Simulation summary

[transition-state theory on r2SCAN+rVV10 (no better than guessing on published processes)] bare W(110) vs. a-SiO₂ (4.1 OH/nm²), initial uptake of (cyclopentadienyl)tris(dimethylamido)hafnium after the inhibitor bis(dimethylamino)dimethylsilane (100 Pa; a full layer wherever it stays), precursor gas at 10 Pa (remark: this method missed its lab check on sticking probabilities; first steps on ideal surfaces, not a film's selectivity; one patch of a glass that a learned potential made; the slab has a lower form; this approach missed its lab check on selectivity; uptake on SiO2 is rough; uptake on W(110) is rough): decadic logarithm of the uptake rate ratio r(W(110))/r(SiO₂) at 150 °C = -9.2, decadic logarithm of the uptake rate ratio r(W(110))/r(SiO₂) at 250 °C = -7.7, decadic logarithm of the uptake rate ratio r(W(110))/r(SiO₂) at 350 °C = -6.8